Computed values

formula; space group; case; expt.; theory; formation energy [eV/atom]
HAsO3; P-1; -; -; r2SCAN+rVV10; -1.2
Ag2Bi6Te5S5; Pm; -; -; PBE; -0.2
Tl2NiMnO6; R-3; -; -; r2SCAN+U; -1.2
CaNi(SeO3)2; C2/c; -; -; r2SCAN+U; -1.6
elpasolite Cs2NaBiF6; Fm-3m; -; -; HSEsol; -2.7
BaNdMo2O6; P4/mmm; -; -; PBE; -2.3
Ta4MnB5; Cmcm; -; -; r²SCAN; -0.8
Ca3Bi6Te2Cl8; C2/m; spin polarisation off; -; r2SCAN+rVV10; -1.5
CeRu2Al5; Immm; -; -; PBE; -0.5
GeVO4; I41md; -; -; r2SCAN+U; -2.2
Li7Co3O10; P-1; -; -; r2SCAN+U; -1.6
Ca3AsCl3; Pm-3m; -; -; r²SCAN; -2.3
EuMgGa; Pnma; -; -; r²SCAN; -0.4
Tl2LaF5; C2/c; -; -; PBE; -2.9
CoSnBr5F; P21; -; -; r2SCAN+U; -1.0
SiHS; Fdd2; -; -; r²SCAN; -0.4
AlVO4; P21/c; -; -; r²SCAN; -2.8
rutile-type CrO2; -; -; formation enthalpy -598 kJ/mol (298 K); HSE06; -1.9
MoF3; Im-3; -; -; r²SCAN; -2.6
NaLiSn2S5; Ama2; -; -; r²SCAN; -0.8
RaPa2O6; P-3m1; -; -; r²SCAN; -3.7
MoRu2B; Cmcm; -; -; r²SCAN; -0.2
ZnSn2Cl6; P2/c; -; -; r2SCAN+rVV10; -1.3
Cs3SnF5; Pc; -; -; r2SCAN+rVV10; -2.8